Computed values

DFT-r2SCAN run on Zr2Co2Ge (space group C2/c) finished: mean Zr Bader volume = 14.4 Å3, mean Co Bader volume = 15.7 Å3, mean Ge Bader volume = 18.6 Å3
r2SCAN+rVV10 run on TiV2Te6 (space group C2/m) finished: mean Ti Bader volume = 10.8 Å3, mean V Bader volume = 11.6 Å3, mean Te Bader volume = 33.7 Å3
r2SCAN+rVV10 run on monoclinic Sr3Cs2I8 (space group No. 12) finished: mean Cs Bader volume = 40.7 Å3, mean Sr Bader volume = 20.6 Å3, mean I Bader volume = 59.3 Å3
DFT-r2SCAN run on orthorhombic Au5PdMg2 (space group No. 55) finished: mean Mg Bader volume = 5.5 Å3, mean Pd Bader volume = 18.3 Å3, mean Au Bader volume = 21.0 Å3